Computed values

Within LDA, the AuGa2(111) surface (space group Fm-3m) (10.5 Å thick layer) is found to have a calculated energy band gap of 0.00 eV. When bulk AuGa2 (CaF2 type, Fm-3m) is measured, the band gap is 0 eV (a metal, no gap).